rev-vdW-DF2 gives the band of the antisymmetric O-C stretch of CH bonded to two O (mixed with the bend of CH bonded to two O; one mode per cell) at the reacting site after the step O-Ru(C5H5)* + HCOOH → O-Ru(O2CH)* + CpH (earlier: RuCp2 binds at O-H and loses Cp as CpH) on SiO2(101) (α-cristobalite, 4.9 single silanols/nm²) (supercell cross-section 1.6 nm²) (remark: not checked against measurements; the product may have lower forms) an infrared band strength per cell for out-of-plane polarisation of 0.1 km/mol.
r2SCAN+rVV10 gives the band of the antisymmetric Si-H stretch of SiH2 bonded to two Ge (one mode per cell) at the reacting site before the step SiH2* → SiH* + H* (bridging neighbouring atoms of two dimers in one row (Ge and Ge)) on Si(001)-2×1 surface with an Ge top layer, clean apart from the reacting site (supercell cross-section 2.4 nm²) (remark: not checked against measurements) an infrared band strength per cell for out-of-plane polarisation of 36 km/mol.